{"compound": "MoGe2", "space_group": "P6222, hexagonal", "system": "+0.75% biaxial strain parallel to (0001)", "method": "r2SCAN0", "strain energy Es [meV per atom]": 1.867, "mean in-plane normal stress in the tension-positive convention [GPa]": 2.683}
{"compound": "ordered Si0.5Ge0.5", "space_group": "Pnnm, orthorhombic", "method": "DFT (r2SCAN)", "density ρ [g/cm³]": 3.921, "avg. NN distance rNN [Å]": 2.374, "lattice parameter a [Å]": 5.536, "b lattice parameter [Å]": 7.847, "c lattice constant [Å]": 3.927, "average distance from the Ge site to its 4 nearest neighbors [Å]": 2.416}
{"compound": "ordered LiBr0.5I0.5", "space_group": "P4/mmm, tetragonal", "method": "PET-OMat-S (machine-learned potential)", "lowest zone-center optical phonon frequency (negative if imaginary) [cm^-1]": -90.56}
{"compound": "SnGd4PTe2", "space_group": "Imma, orthorhombic", "system": "C2/m ordering, 62% unlike pairs", "method": "DFT (PBEsol)", "bulk modulus B0 [GPa]": 63}
{"compound": "Co2RuNi2Al5", "space_group": "P4mm", "method": "DFT-LDA", "total magnetic moment per atom [μ_B/atom]": 0.01}
{"compound": "C4Si", "space_group": "R3m", "method": "MEAM (force field)", "average volume per atom [Å³/atom]": 6.8}
{"compound": "ReCsCl6", "space_group": "R-3m, rhombohedral", "method": "PBEsol+SOC", "total magnetic moment per atom [μ_B/atom]": 0.23}
{"compound": "SiBr4", "space_group": "I-43m, cubic", "system": "under 1 GPa pressure", "method": "PBEsol+D3(BJ)", "calculated Eg [eV]": 3.98}